Simulation summary

LaF3 (0001) surface, ligand transfer F* + Zn(CH3)2 → CH3* + ZnF(CH3), which hands CH3 to a top La atom (originally bonded to 9 F), surface unit cell of 1.33 nm² / rev-vdW-DF2//r2SCAN+rVV10 (remark: r2SCAN+rVV10 missed its lab check on barriers; a lower path may exist) / E_a from the adsorbed state 1.86 eV / saddle-point energy relative to the separated reactants 1.40 eV / reverse reaction barrier with the products still adsorbed 0.23 eV
(2×1)-reconstructed Si(001) slab with the remaining surface sites capped by H atoms, reaction B(C2H5)2* → BH(C2H5)* + C2H4(g) (β-hydride elimination; the group's β H atom goes to the B atom that bore the alkyl) at the two atoms of one dimer (Si-B(C2H5)2 and Si-H), 2.36 nm² surface cell / RPBE//r2SCAN+rVV10 (remark: not checked against measurements; a lower path may exist; no saddle was found) / activation energy E_a 1.12 eV